ωB97M-V without VV10//ωB97X-D3(BJ) run on gaseous WO3, name: tungsten trioxide finished: electric dipole moment = 5.59 D
PBE0-D3(BJ) run on gaseous LaCp3(NH2Me) finished: molecular dipole moment = 4.00 D, HOMO energy level = -5.67 eV, calculated frontier orbital energy gap = 5.02 eV, zero-point vibrational energy = 833.1 kJ/mol, S⦵(298 K) = 591 J/(mol K), harmonic IR peak position of the most intense band = 776 cm⁻¹